crystal; space group; system; functional; remark; result; experimental value
rhombohedral Si5CGe4; R3m; substitutional bismuth on the silicon site (site 2 of 5), 1 in 15; GGA-PBE; doubtful: it includes the strain energy of another functional's geometry; substitution energy E_sub 1.44 eV; -
tetragonal FeLiAs (100); P4/nmm; 7.6 Å film; MACE-MPA-0 (machine-learned potential); -; surface formation energy 1.03 J/m2; -
TiMo6; C2/m; (110) surface, 8.6 Å film; GGA-PBE; -; D(E) averaged from about 0.2 eV below to about 0.2 eV above E_F 0.914 states/eV per atom; -
ilmenite NbNaO3; -; -; GGA-PBE; -; "C44 25.50 GPa; Poisson's ratio (Voigt–Reuss–Hill average) 0.288; longitudinal sound speed in the polycrystalline material 5.598 km s⁻¹; transverse elastic wave velocity in the polycrystal 3.054 km s⁻¹; Debye temperature from elastic constants 428.4 K"; -
CrP; P63/mmc; -; GGA-PBE; doubtful: it includes the strain energy of another functional's geometry; ΔE_f -0.46 eV per atom; CrP (Pnma): formation enthalpy = -106.7 kJ/mol (298 K)
Al3NiPt; -; slab model of the (11-20) surface, about 8 Å thick, with Co for the outermost Al; GGA-PBE; -; magnetic moment 0.60 μB per atom; -
rhombohedral PtPdSTe; R3m; two-dimensional crystal, 2 layers; LDA; -; D(E) averaged from about 0.2 eV below to about 0.2 eV above E_F 0.547 states/eV per atom; -
rhombohedral CdP2SnS6; R-3; two-dimensional crystal, 3 layers; r²SCAN; -; conduction band minimum below the vacuum level 3.89 eV; -
orthorhombic Ag2Na3F5 (010); Immm; 9.7 Å film; HSE06@PBE; -; theoretical energy gap 3.34 eV; -
As2Se2S; -; sheet; r²SCAN; -; conduction band minimum below the vacuum level 3.68 eV; -
trigonal Ga3InAl2Sb6; P31m; -; GGA-PBEsol; -; average volume per atom 29.7 Å3/atom; -
ZrNCl; -; Br substituting for Cl in a sheet, 1 in 8; r²SCAN; -; conduction band minimum below the vacuum level 4.44 eV; -
wurtzite SiC; -; -; GGA-PBE; -; "theoretical largest gap near E_F 2.282 eV; theoretical ε(lowest unoccupied) − ε(highest occupied) 2.282 eV"; band gap = 3.3 eV (2H, 298 K, indirect, approximate)
rhombohedral PbSi7 (11-20); R3m; 3.9 Å film; LDA; -; theoretical energy gap 0.00 eV; -
WSSe; P-3m1; N substituting for S, under +1.5% of biaxial strain in the (0001) plane (on the ordered crystal's own axes), 1 in 8; PET-MAD-S 1.6 (machine-learned potential); doubtful: it includes the strain energy of another functional's geometry; substitution energy E_sub 1.48 eV; -
tetragonal ordered Ca2Si0.5Ge0.5; P4/mmm; -; GGA-PBEsol; -; ΔE_f -0.53 eV per atom; -
VNbO4; P21/c; (010) surface, 7.1 Å film; GGA-PBE; -; workfunction 5.19 eV; -
rhombohedral WVZrC2 (11-20); R3m; 9.3 Å film; r²SCAN; doubtful: it includes the strain energy of another functional's geometry; surface formation energy 2.96 J/m2; -
monoclinic TaLi5O5; C2/m; -; GGA-PBE; -; "lattice parameter a 9.816 angstrom; b 4.024 angstrom; c-axis length 5.844 angstrom; β angle of the conventional unit cell 108.7 deg"; -
hexagonal Re3N (11-20); P-6m2; 8.4 Å film; GGA-PBEsol; -; "average nearest-neighbour interatomic distance 2.192 angstrom; distance between the top and bottom atomic planes of the slab 6.966 angstrom; minimum interatomic distance 1.966 angstrom"; -
Sn2HfS6; -; two-dimensional crystal; GGA-PBE; -; hole eff. mass (directional harmonic avg.) 0.418 m_e; -
trigonal ordered Mg0.5Cd0.5S0.5Se0.5 (11-20); P3m1; 6.2 Å film; MACE-MPA-0 (machine-learned potential); -; surface formation energy 0.37 J/m2; -
ZrO2; Pca21; neutral Zr vacancy, 24-atom cell; GGA-PBEsol; doubtful: the moment doesn't fit the electron count, so bands are partly filled on this k-mesh; "total magnetization of the cell 1.017 μB; maximum site-projected spin moment 0.167 μB"; -
cubic Ga4Mn; Im-3m; neutral gallium on the manganese site, 30-atom cell, Mn-rich; TPSS; doubtful: it includes the strain energy of another functional's geometry; energy of formation 3.56 eV; -